With HSE06, we obtain for tetragonal P1 Sc1 Se1 [I4/mmm, No. 139] a calculated E_gap of 0.00 eV.
Calculations on tetragonal Cs2 I4 Se1 [I4/mmm, No. 139] (+2.4% biaxial strain in the (001) plane, other dimensions held) with HSE06 yield a calculated E_gap of 2.60 eV.
Calculations on tetragonal Be1 Cd1 Ge2 P4 [I4̄, No. 82] with PBEsol yield a calculated E_gap of 0.89 eV.
With DD-r2SCANH, we obtain for CdZn5SSe5 [Cm] a calculated E_gap of 2.82 eV.
With HISS, we obtain for rhombohedral As1 Bi1 Lu2 [R3̄m, No. 166] (-1.2% biaxial strain in the (0001) plane) a calculated E_gap of 0.00 eV.
With HSE06, we obtain for Sn3Ge3C2 [R3m] a calculated E_gap of 0.00 eV.
With HSE06, we obtain for orthorhombic Ga1 N3 Sc2 [Pmmm, No. 47] (on the lattice of Sc2InN3) a calculated E_gap of 1.64 eV.
With HSE06, we obtain for orthorhombic Al5 Hf1 [Cmmm, No. 65] (+2% uniaxial strain along [001]) a calculated E_gap of 0.00 eV.